Calculated properties

* FeSi-type ruthenium monosilicide: SevenNet-0 (machine-learned potential) (remark: without LO-TO splitting) highest Γ-point phonon frequency 304 cm-1
* L10 NiFe (space group P4/mmm), -0.5% uniaxial strain along [100]: GGA-PBE calculated band gap Eg 0.00 eV